First-principles data

[derived from our DFT code (r2SCAN) and from the RPA on the volume (on r2SCAN's orbitals)] Li₄SrP₂ in R3̄m: shrinkage by the RPA = 1.7 %
[derived from our DFT code (r2SCAN) and from the RPA on the volume (on r2SCAN's orbitals)] In₃Te₂ in R3̄m: shrinkage by the RPA = 1.6 %
[derived from our DFT code (r2SCAN) and from the RPA on the volume (on r2SCAN's orbitals)] KSbO₂ in C2/c: shrinkage by the RPA = 2.4 %
[derived from our DFT code (r2SCAN) and from the RPA on the volume (on r2SCAN's orbitals)] double perovskite Sr₂ScSbO₆ in P2₁/c: shrinkage by the RPA = 0.7 %
[derived from our DFT code (r2SCAN) and from the RPA on the volume (on r2SCAN's orbitals)] ordered Mg₀.₅Hg₀.₅Te in I4̄2d: shrinkage by the RPA = 1.9 %
[derived from our DFT code (r2SCAN) and from the RPA on the volume (on r2SCAN's orbitals)] Sc₂GeTe₄ in C2/m: shrinkage by the RPA = 2.2 %
[derived from our DFT code (r2SCAN) and from the RPA on the volume (on r2SCAN's orbitals)] TiAg₃ in P4/nmm: shrinkage by the RPA = 0.8 %
[derived from VASP (r2SCAN) and from the RPA on the volume (on r2SCAN's orbitals)] Ti₂Ag in I4/mmm: shrinkage by the RPA = -0.6 %